Simulation summary

At the SevenNet-l3i5 (machine-learned potential) level, ordered WIn0.5Ga0.5O4 (space group Imm2) shows a Hill shear modulus of 69.59 GPa, a Young's modulus E in the Hill approximation of 185.5 GPa, a Poisson's ratio (Hill) of 0.333, a longitudinal sound velocity vl (polycrystalline) of 5.945 km s⁻¹, a shear sound speed (polycrystalline) of 2.974 km s⁻¹ and a Debye temperature from elastic constants of 434.3 K.

According to PET-OMAD-S (machine-learned potential), tolovkite (IrSbS) has a Hill shear modulus of 86.92 GPa, a Young's modulus E in the Hill approximation of 218.3 GPa, a C11 of 290.6 GPa, a C12 of 78.01 GPa, a C44 of 75.95 GPa and a Poisson's ratio (Hill) of 0.256.

According to PET-OMat-S (machine-learned potential), WTaCN (space group Pmm2) has a Hill shear modulus of 246.8 GPa, a Young's modulus E in the Hill approximation of 603.2 GPa, a Poisson's ratio (Hill) of 0.222, a longitudinal sound velocity vl (polycrystalline) of 6.778 km s⁻¹, a shear sound speed (polycrystalline) of 4.050 km s⁻¹ and a Debye temperature from elastic constants of 604.0 K.

At the PET-MAD-S 1.6 (machine-learned potential) level, AgMgAs (space group P4/nmm) shows a Hill shear modulus of 28.63 GPa, a Young's modulus E in the Hill approximation of 75.77 GPa, a C11 of 121.3 GPa, a C12 of 36.90 GPa, a C13 of 55.34 GPa and a C33 of 105.2 GPa.

According to DFT (PBEsol), PtBa3O4 (space group I4/mmm) has a Hill shear modulus of 34.10 GPa, a Young's modulus E in the Hill approximation of 91.18 GPa, a C11 of 211.5 GPa, a C12 of 128.0 GPa and a C13 of 32.04 GPa.

According to PET-OMat-S (machine-learned potential), Be2CuAlTe4 (space group I-42m) has a Hill shear modulus of 30.46 GPa, a Young's modulus E in the Hill approximation of 76.86 GPa, a C11 of 79.97 GPa, a C12 of 39.03 GPa, a C13 of 40.36 GPa and a C33 of 84.33 GPa.

According to PET-OMat-S (machine-learned potential), MgZrPdCu (space group F-43m) has a Hill shear modulus of 32.68 GPa, a Young's modulus E in the Hill approximation of 89.12 GPa, a C11 of 137.2 GPa, a C12 of 94.48 GPa, a C44 of 43.47 GPa and a Poisson's ratio (Hill) of 0.363.

At the MACE-MPA-0 (machine-learned potential) level, ThRbCsGeS4 (space group P2/m) shows a Hill shear modulus of 19.35 GPa, a Young's modulus E in the Hill approximation of 49.38 GPa, a Poisson's ratio (Hill) of 0.276, a longitudinal sound velocity vl (polycrystalline) of 3.726 km s⁻¹, a shear sound speed (polycrystalline) of 2.072 km s⁻¹ and a Debye temperature from elastic constants of 221.1 K.

At the DFT (PBEsol) level, ScAuOSe (space group Cmme) shows a Hill shear modulus of 32.01 GPa, a Young's modulus E in the Hill approximation of 86.91 GPa, a Poisson's ratio (Hill) of 0.358, a longitudinal sound velocity vl (polycrystalline) of 4.150 km s⁻¹, a shear sound speed (polycrystalline) of 1.954 km s⁻¹ and a Debye temperature from elastic constants of 256.2 K.

According to MACE-MPA-0 (machine-learned potential), BiPtLaO6 (space group P312) has a Hill shear modulus of 36.64 GPa, a Young's modulus E in the Hill approximation of 99.42 GPa, a C11 of 183.5 GPa, a C12 of 108.3 GPa, a C13 of 86.88 GPa and a C33 of 133.5 GPa.

According to MACE-MPA-0 (machine-learned potential), ordered Zr0.5Ti1.5N2O (space group Cm) has a Hill shear modulus of 78.23 GPa, a Young's modulus E in the Hill approximation of 197.4 GPa, a highest Γ-point phonon frequency of the simulation cell of 622.1 cm-1, a Poisson's ratio (Hill) of 0.262, a longitudinal sound velocity vl (polycrystalline) of 7.342 km s⁻¹ and a shear sound speed (polycrystalline) of 4.170 km s⁻¹.

According to PET-OMAD-S (machine-learned potential), BiIn4P3 (space group P-43m) has a Hill shear modulus of 23.29 GPa, a Young's modulus E in the Hill approximation of 61.06 GPa, a highest Γ-point phonon frequency of the simulation cell of 289.3 cm-1, a ΔE_mix vs. F-43m InP and F-43m InBi of 63.02 meV per atom, a Poisson's ratio (Hill) of 0.311 and a longitudinal sound velocity vl (polycrystalline) of 3.887 km s⁻¹.

According to DFT (PBEsol), KAgZrF6 (space group P312) has a Hill shear modulus of 7.54 GPa, a Young's modulus E in the Hill approximation of 20.28 GPa, a C11 of 41.63 GPa, a C12 of 28.82 GPa and a C13 of 15.93 GPa.

At the SevenNet-l3i5 (machine-learned potential) level, ZnScGaSe3Te (space group P1) shows a Hill shear modulus of 11.31 GPa, a Young's modulus E in the Hill approximation of 29.58 GPa, a Poisson's ratio (Hill) of 0.308, a longitudinal sound velocity vl (polycrystalline) of 3.037 km s⁻¹, a shear sound speed (polycrystalline) of 1.600 km s⁻¹ and a Debye temperature from elastic constants of 172.9 K.

At the PET-OMAD-S (machine-learned potential) level, Cd2Au3 (space group I4/mmm) (remark: doubtful: it relaxed to a cell whose proportions differ from the given one's by over 8%) shows a Hill shear modulus of 18.34 GPa, a Young's modulus E in the Hill approximation of 52.31 GPa, a C11 of 128.3 GPa, a C12 of 108.0 GPa, a C13 of 117.0 GPa and a C33 of 130.5 GPa.

At the DFT (PBEsol) level, ordered Cd0.8Mg0.2S0.8Te0.2 (space group I-4m2) shows a Hill shear modulus of 16.26 GPa, a Young's modulus E in the Hill approximation of 44.42 GPa, a C11 of 85.69 GPa, a C12 of 35.52 GPa and a C13 of 48.86 GPa.

At the DFT (PBEsol) level, GaInZn3Se6 (space group R3m) shows a Hill shear modulus of 20.05 GPa, a Young's modulus E in the Hill approximation of 53.60 GPa, a C11 of 88.04 GPa, a C12 of 46.14 GPa, a C13 of 34.24 GPa and a C33 of 87.91 GPa.

At the GAM level, Cs5AgO2Te (space group P4/mmm) shows a Hill shear modulus of 5.94 GPa, a Young's modulus E in the Hill approximation of 15.79 GPa, a C11 of 26.01 GPa, a C12 of 7.84 GPa, a C13 of 11.78 GPa and a C33 of 23.33 GPa.

According to DFT (PBEsol), MnVRb2F6 (space group Fm-3m) has a Hill shear modulus of 31.37 GPa, a Young's modulus E in the Hill approximation of 82.35 GPa, a C11 of 124.7 GPa, a C12 of 47.41 GPa, a C44 of 27.28 GPa and a highest spin moment of any atom of 4.268 μ_B.

According to PET-OMat-S (machine-learned potential), AgCu2Bi (space group Pmmn) has a Hill shear modulus of 15.09 GPa, a Young's modulus E in the Hill approximation of 42.44 GPa, a Poisson's ratio (Hill) of 0.406, a longitudinal sound velocity vl (polycrystalline) of 3.066 km s⁻¹, a shear sound speed (polycrystalline) of 1.220 km s⁻¹ and a Debye temperature from elastic constants of 156.5 K.

According to PET-OMAD-S (machine-learned potential), ordered Sn0.5Ge1.5C (space group P3m1) has a Hill shear modulus of 56.72 GPa, a Young's modulus E in the Hill approximation of 143.7 GPa, a C11 of 174.6 GPa, a C12 of 65.82 GPa, a C13 of 53.98 GPa and a C33 of 229.5 GPa.

At the PET-MAD-S 1.6 (machine-learned potential) level, WMo2B6 (space group R-3m) shows a Hill shear modulus of 93.45 GPa, a Young's modulus E in the Hill approximation of 239.4 GPa, a Poisson's ratio (Hill) of 0.281, a longitudinal sound velocity vl (polycrystalline) of 5.768 km s⁻¹, a shear sound speed (polycrystalline) of 3.184 km s⁻¹ and a Debye temperature from elastic constants of 511.3 K.

According to PET-MAD-S 1.6 (machine-learned potential), Sr2Zn (space group I4/mcm) has a Hill shear modulus of 8.21 GPa, a Young's modulus E in the Hill approximation of 20.58 GPa, a C11 of 25.86 GPa, a C12 of 9.53 GPa, a C13 of 5.83 GPa and a C33 of 31.12 GPa.

According to Stillinger-Weber (force field), Hg7S5Se2 (space group R3m) has a Hill shear modulus of 22.44 GPa, a Young's modulus E in the Hill approximation of 60.20 GPa, a C11 of 96.26 GPa, a C12 of 48.66 GPa, a C13 of 44.90 GPa and a C33 of 99.16 GPa.

At the SevenNet-l3i5 (machine-learned potential) level, ZrBaN2O8 (space group P-3m1) shows a Hill shear modulus of 48.09 GPa, a Young's modulus E in the Hill approximation of 122.7 GPa, a C11 of 179.2 GPa, a C12 of 80.56 GPa, a C13 of 51.00 GPa and a C33 of 121.6 GPa.

At the PET-OMat-S (machine-learned potential) level, ordered Sr0.5Ca1.5Rh3Zn (space group R3m) shows a Hill shear modulus of 37.98 GPa, a Young's modulus E in the Hill approximation of 100.8 GPa, a highest Γ-point phonon frequency of the simulation cell of 236.9 cm-1, a ΔE_mix vs. R-3m Sr2Rh3Zn and R-3m Ca2Rh3Zn of 4.131 meV per atom, a Poisson's ratio (Hill) of 0.327 and a longitudinal sound velocity vl (polycrystalline) of 4.553 km s⁻¹.

According to MACE-MPA-0 (machine-learned potential), ordered In0.4Sc0.2Al0.4N (space group R3m) has a Hill shear modulus of 59.01 GPa, a Young's modulus E in the Hill approximation of 154.9 GPa, a C11 of 232.6 GPa, a C12 of 90.16 GPa, a C13 of 83.09 GPa and a C33 of 264.0 GPa.

According to PET-OMAD-S (machine-learned potential), SnHgAg2S2Te2 (space group Fmm2) has a Hill shear modulus of 11.58 GPa, a Young's modulus E in the Hill approximation of 32.15 GPa, a Poisson's ratio (Hill) of 0.388, a longitudinal sound velocity vl (polycrystalline) of 3.170 km s⁻¹, a shear sound speed (polycrystalline) of 1.356 km s⁻¹ and a Debye temperature from elastic constants of 150.0 K.

According to r2SCAN meta-GGA, ordered In0.25Ga0.75N (space group P-43m) has a Hill shear modulus of 92.12 GPa, a Young's modulus E in the Hill approximation of 235.7 GPa, a highest Γ-point phonon frequency of the simulation cell of 668.3 cm-1, a ΔE_mix vs. F-43m GaN and F-43m InN of 45.60 meV per atom, a Poisson's ratio (Hill) of 0.279 and a Vickers hardness (empirical model) of 13.91 GPa.

According to SevenNet-0 (machine-learned potential), Zr3Ta2AlC2 (space group P3m1) has a Hill shear modulus of 47.42 GPa, a Young's modulus E in the Hill approximation of 126.9 GPa, a C11 of 202.9 GPa, a C12 of 99.68 GPa, a C13 of 93.57 GPa and a C33 of 198.0 GPa.

According to r2SCAN meta-GGA, InNbO4 (space group Cmcm) has a Hill shear modulus of 36.37 GPa, a Young's modulus E in the Hill approximation of 93.99 GPa, a Poisson's ratio (Hill) of 0.292, a longitudinal sound velocity vl (polycrystalline) of 4.941 km s⁻¹ and a shear sound speed (polycrystalline) of 2.677 km s⁻¹.

According to r2SCAN meta-GGA, AuCdGaTe3 (space group Cm) has a Hill shear modulus of 17.05 GPa, a Young's modulus E in the Hill approximation of 45.68 GPa, a Poisson's ratio (Hill) of 0.340, a longitudinal sound velocity vl (polycrystalline) of 3.258 km s⁻¹, a shear sound speed (polycrystalline) of 1.604 km s⁻¹ and a Debye temperature from elastic constants of 169.2 K.